Computed values

Task: estimate the GGA-PBEsol result for BaSrLaCa3 [I4/mmm, No. 139].
Answer: theoretical band gap 0.00 eV

Task: estimate the r²SCAN result for MgCd4O5 [I4/m] (-1% biaxial strain in the (100) plane).
Answer: volume 12.2 Å³/atom